{"compound": "MgAgAs-type ErNiSb", "system": "+1% equibiaxial strain in (110)", "method": "HSE12s", "calculated Eg [eV]": 0.0}
{"compound": "Ni4InSn2Sb", "space_group": "Pmm2", "method": "PET-OMat-S (machine-learned potential)", "Voigt–Reuss–Hill shear modulus [GPa]": 36.74, "polycrystalline Young's modulus (Hill) [GPa]": 98.71, "Poisson's ratio (Voigt–Reuss–Hill average)": 0.343, "longitudinal wave velocity of the polycrystalline aggregate [km s⁻¹]": 4.178, "speed of sound (shear waves, polycrystal) [km s⁻¹]": 2.041, "θD^el [K]": 267.1}
{"compound": "Rb3TaTe4", "space_group": "I-43m", "system": "+3.6% equibiaxial strain in (001)", "method": "r2SCAN", "electron band mass [m0]": 0.85}
{"compound": "HfTiCSi", "space_group": "R3m", "method": "rev-vdW-DF2", "DOS near EF (about ±0.2 eV) [states/eV per atom]": 0.415, "avg. Fermi velocity vF [10⁵ m/s]": 4.696}
{"compound": "Ca2HgO3", "space_group": "P-3m1", "method": "HSE06", "atomic volume [Å3/atom]": 14}
{"compound": "Ge4Pd3", "space_group": "C2/m", "method": "MACE-MPA-0 (machine-learned potential)", "Voigt–Reuss–Hill shear modulus [GPa]": 24.72, "polycrystalline Young's modulus (Hill) [GPa]": 68.81, "Poisson's ratio (Voigt–Reuss–Hill average)": 0.392, "longitudinal wave velocity of the polycrystalline aggregate [km s⁻¹]": 4.110, "speed of sound (shear waves, polycrystal) [km s⁻¹]": 1.733, "θD^el [K]": 224.4}
{"compound": "AsCoNi", "space_group": "P4/nmm", "method": "MACE-MPA-0 (machine-learned potential)", "atomic volume [Å3/atom]": 13}
{"compound": "FeMn3Pt4", "space_group": "P4/mmm", "method": "PBEsol", "remark": "not the ground state", "elastic constant C44 [GPa]": 112.0, "Poisson's ratio (Voigt–Reuss–Hill average)": 0.318, "longitudinal wave velocity of the polycrystalline aggregate [km s⁻¹]": 4.332, "speed of sound (shear waves, polycrystal) [km s⁻¹]": 2.237, "θD^el [K]": 308.6}
{"compound": "ordered NbSn1.5Ge0.5", "space_group": "Fdd2", "method": "HSE06", "calculated Eg [eV]": 0.0}
{"compound": "GaAl3P2As2", "space_group": "Cmm2", "method": "r2SCAN", "atomic volume [Å3/atom]": 22}
{"compound": "ordered Mg0.5Cd0.5Se", "space_group": "Amm2", "method": "WC", "atomic volume [Å3/atom]": 28}
{"compound": "BiTe", "space_group": "P6_3/mmc", "method": "r2SCAN", "volumetric mass density [g cm⁻³]": 8.432, "average nearest-neighbor distance [Å]": 3.236, "lattice parameter a [Å]": 4.235, "lattice constant c [Å]": 17.07, "mean bond length between the Bi site and its 6 nearest neighbours [Å]": 3.245, "observed": "BiTe (tsumoite, P-3m1): density 8.23 g/cm³"}